Computed values

Q: What does r2SCAN give for In at the Σ9 (114)[1-10] symmetric tilt grain boundary in fcc Cu (most stable site, one solute atom per 1.08 nm²)?
A: The shortest In-Cu distance from the solute is 2.63 Å, the Bader charge of the In solute is 0.44 e and the Voronoi volume of the In solute is 13.9 Å³.